Computed values

| crystal | symmetry | system | method | remark | result |
|---|---|---|---|---|---|
| the reaction MoH2Cp2* + H* → MoHCp2* + H2* on Mo(111) | - | - | harmonic transition-state theory on r2SCAN+rVV10//rev-vdW-DF2 | the same calculation in rev-vdW-DF2 missed its lab check on barriers; an adsorbate's ring lies on the surface, and has nearly left its metal; the barrier may be far too high, as the path may not begin at the reactant's lowest pose | log10 of the forward rate constant in s⁻¹ (200 °C, per site at unit coverages) -20.6; log10 of the forward rate constant in s⁻¹ (300 °C, per site at unit coverages) -14.8; log10 of the forward rate constant in s⁻¹ (400 °C, per site at unit coverages) -10.6 |
| IrO2 | P42/mnm, No. 136 | rutile-type structure, shear on (001) along [010], other stresses relaxed | DFT (r2SCAN) | run without spin, though a magnetic state lies lower at the highest stress | stiffness of the softest long-wavelength acoustic wave (at 35% shear strain) 6.7 GPa |
| reaction NiCp2* → Ni(cyclo[CCHCHCHCH])(Cp)* + H* on Ni/Si-terminated NiSi(111) precovered with 5.2 Cl per nm² | - | cell cross-section 1.54 nm^2 | harmonic transition-state theory on RPBE//rev-vdW-DF2 | the layer rearranges into a higher form than its reference, and a lower one may exist; the search may have missed a lower arrangement of the layer; may be too fast, as any rise to the separated fragments isn't counted; the reactant is unbound in this method, so this means little | log10 of the forward rate constant in s⁻¹ (200 °C) 2.4; log10 of the forward rate constant in s⁻¹ (300 °C) 4.4; log10 of the forward rate constant in s⁻¹ (400 °C) 5.8 |
| gas-phase proton-transfer reaction Al(C2H5)(NH2)2 + NH3 → Al(NH2)3 + C2H6 | - | - | ωB97X-D3(BJ) | - | activation entropy at 298 K and 1 bar (from separated reactants, singlet path) -145.4 J/(mol K); zero-point contribution to the activation enthalpy (from separated reactants, singlet path) -3.8 kJ/mol |
| SiH2Cl2 on the hydroxylated (001) facet of monoclinic-phase ZrO2 bearing 7.5 bridging OH nm⁻² | - | molecularly adsorbed at 0.93 per nm² | r2SCAN+rVV10 | partly dissociated, with a bond stretched by over 18% | deformation energy of the surface 1.23 eV; deformation energy of the adsorbate 2.86 eV; interaction energy of the deformed adsorbate and surface -6.00 eV; nonlocal dispersion term of the adsorption energy -0.45 eV; zero-point energy change on adsorption 0.05 eV; highest harmonic wavenumber of the adsorbate 2320 cm-1 |
| beta-Ga2O3 | C2/m, No. 12 | Co_Ga defect, on Ga bonded to 6 O at 2.00 Å on average, magnetization 0 μB per cell at charge 0 and 1 μB per cell at charge -1, not the lowest-energy form at charge -1 | hybrid DFT (HSE06) | the spin is unsure; a lower electronic state was found | mass-weighted displacement ΔQ between the charge states (0/-1) 1.93 amu^½ Å; largest displacement of an atom between the charge states (0/-1) 0.20 Å |
| (100) slab in vacuum with 7 cation layers cleaved from bulk rock-salt MgO (space group Fm-3m) | - | p(3×3), clean surfaces, 1 Sr on Mg sites per 79 Å², dopants in the top cation layer | LDA on r2SCAN+rVV10 geometries | not checked against measurements | solution energy (taking up rock-salt SrO and giving off rock-salt MgO) 0.008 eV per Sr; change on doping in the vacuum-level step (face near the dopants minus far face) -1.00 eV |
| a-In–Ga–Zn–O with cation ratio In:Ga:Zn = 1:2:1 | - | O atom (bonded to 3 Ga; 3.28 Å from the defect) at an O vacancy holding one H (charge +1; as H on metal; the missing O was bonded to 2 Ga and 1 Zn; nearest metals Ga at 1.7 Å, Zn at 2.2 Å, Ga at 2.9 Å, Ga at 3.0 Å and Zn at 3.3 Å) | DFT (r2SCAN) | such values missed their lab check; a learned potential made the glass; includes a lasting rearrangement of the glass | quadrupole coupling C_Q of ¹⁷O 4.02 MHz; field-gradient asymmetry η 0.42 |